{"compound": "a-SiO2 with an OH site density of 4.1 sites/nm²", "system": "reaction [C2H3O2]* + WCl5 → Cl* + [C2H3O2]WCl4 at a full inhibitor layer of acetic acid (bound by AcOH + OH* → C2H3O2* + H2O; 3.4 per nm²), less one molecule per cell,, 1.45 nm² cell", "method": "r2SCAN+rVV10", "remark": "an unconfirmed saddle; one patch of a glass that a learned potential made; the slab has a lower form", "net Bader charge of the reacting Si atom at the TS [e]": 3.28, "net Bader charge of the reacting O atom at the TS [e]": -1.34, "net Bader charge of the reacting W atom at the TS [e]": 2.36, "net Bader charge of the reacting Cl atom at the TS [e]": -0.62}
{"compound": "a-Si3N4 slab terminated by NH2 (4.3 nm⁻²) and NH (4.3 nm⁻²)", "system": "reaction [CH3O3S]* + HfCp(NMe2)3 → NMe2* + [CH3O3S]Hf(C5H5)(NMe2)2 (HfCp(NMe2)3 = (cyclopentadienyl)tris(dimethylamido)hafnium) at a full inhibitor layer of methanesulfonic acid (bound by MeSO3H + NH2* → CH3SO3* + NH3; 3.4 per nm²), less one molecule per cell,, 1.16 nm² cell", "method": "r2SCAN+rVV10", "remark": "an unconfirmed saddle; one patch of a glass that a learned potential made; the slab has a lower form", "net Bader charge of the reacting Si atom at the TS [e]": 3.11, "net Bader charge of the reacting O atom at the TS [e]": -1.54, "net Bader charge of the reacting Hf atom at the TS [e]": 2.40, "net Bader charge of the reacting N atom at the TS [e]": -1.22}